DFT results

Ca3NpO6 (space group R-3) by r²SCAN+U -> E_hull 0.0 meV per atom, density ρ 4.99 g/cm³
YIrGa2 (space group Cmcm) by DFT (r2SCAN) -> mean interband ε″ (800–2500 nm) 25
C14H14N8NiO2 (space group P21/c) by r²SCAN+rVV10 -> E_VBM − E_VBM(opposite spin) 0.30 eV, E_CBM(opposite spin) − E_CBM 0.02 eV
tetragonal ZnRhNiV (space group P4mm) by DFT (r2SCAN) -> ε″ (interband, 3 eV) 24, ε″ (interband, 5 eV) 8.8
CrSbS2 (space group R-3m) by DFT (r2SCAN) -> Sb quadrupolar coupling magnitude 357 MHz, maximum antimony nuclear quadrupole resonance (NQR) frequency 107 MHz, Vzz(S) 5.04 ×10²¹ V/m², EFG asymmetry parameter η at the S site 0.00, S quadrupolar coupling magnitude 8.46 MHz, maximum sulfur nuclear quadrupole resonance (NQR) frequency 4.23 MHz
tetragonal EuC2 (space group I4/mmm) by DFT (r2SCAN) -> product of resistivity and electron mean free path along the least favourable axis 157 ×10⁻¹⁶ Ω m²
Al2(SeO3)3·6H2O (space group P-62c) by r²SCAN+rVV10 -> valence-band hole effective mass within the ab plane 41 m_0, effective hole mass along the crystallographic c axis 5.3 m_0
tetragonal BaGeN2 (space group I-42d) by DFT (r2SCAN) -> N 2p PDOS per atom integrated over occupied states 4.5, barycentre of the filled part of the N 2p band referenced to the valence band edge Ev -2.15 eV
monoclinic IrY2GeSi (space group C2/m) by DFT (r2SCAN) (remark: metallic, and in good metals electrons carry most of the heat) -> ratio of bulk modulus to shear modulus 1.53, longitudinal sound velocity 5.14 km s⁻¹, transverse sound velocity 3.04 km s⁻¹, mean sound velocity vm 3.37 km s⁻¹, θD 369 K, κL,min 0.85 W/m·K
monoclinic InAg5 (space group C2/m) by DFT (r2SCAN) -> compression modulus 97 GPa
tetragonal SnMnNa2Se4 (space group I-4) by r²SCAN+rVV10 -> electron effective mass in the ab plane 0.41 m_0, electron effective mass along c 1.3 m_0
monoclinic AuAt (space group C2/m) by r²SCAN+rVV10 -> m*h,b 0.21 m_0, hole effective mass at 17° from the c* axis 0.47 m_0, m* of holes at 17° from the a-axis 0.81 m_0
cubic Au2MgY (space group Fm-3m) by DFT (r2SCAN) -> optical absorption per unit volume of a small spherical particle in water between 400 and 700 nm 35 μm²/μm³, optical absorption per unit volume of a small spherical particle in water between 700 and 1350 nm 2.6 μm²/μm³
CeAg2ZnF8 (space group P-1) by DFT (r2SCAN) -> hole effective mass at 26° from [011] 9.7 m_0, effective mass of holes at 3° to the bc-plane normal 16 m_0
tetragonal Ga3Ir4NiY2 (space group P-4m2) by DFT (r2SCAN) -> Y 4d PDOS per atom integrated over occupied states 1.9, occupied Y 4d band center relative to the Fermi level -2.80 eV, Ni 3d PDOS per atom integrated over occupied states 8.7, occupied Ni 3d band center relative to the Fermi level -1.92 eV, Ir 5d PDOS per atom integrated over occupied states 8.1, occupied Ir 5d band center relative to the Fermi level -2.65 eV
monoclinic CrCoLi4O6 (space group C2) by r²SCAN+U -> total magnetic moment per atom 0.25 μB/atom